Computed values

HISS + transition-state theory with r2SCAN prefactors run on Cl_O defect in a-In-Zn-O (In/Zn = 2/1), mean value over the sites (remark: a learned potential made the glass; not checked against measurements; only 4 of 8 sites gave a value; a lower hop is often missed; one hop doesn't show how mobile it is) finished: log10 of the lowest-barrier hop's rate per second (charge +1, Cl moves to another place, at 100 °C) = -9.5, log10 of the lowest-barrier hop's rate per second (charge +1, Cl moves to another place, at 250 °C) = -2.9, log10 of the lowest-barrier hop's rate per second (charge +1, Cl moves to another place, at 400 °C) = 0.7
HSE06 + transition-state theory with r2SCAN prefactors run on interstitial H in amorphous In-Ge oxide (In:Ge = 5:1), mean over sites (remark: a learned potential made the glass; not checked against measurements; in r2SCAN it would probably ionise first at some sites) finished: log10 of the lowest-barrier hop's rate per second (charge -1, H moves among the metals, at 100 °C) = 3.0, log10 of the lowest-barrier hop's rate per second (charge -1, H moves among the metals, at 250 °C) = 5.9, log10 of the lowest-barrier hop's rate per second (charge -1, H moves among the metals, at 400 °C) = 7.5